First-principles data

## Ba₄SiGe (space group R3̄m, No. 166), neutral Ba-site vacancy (VBa) (next to 3 Ge and 1 Si), 24-atom host supercell, chemical potentials taken from the elemental phases
r2SCAN+D3(BJ)-ATM results
formation energy: 2.21 eV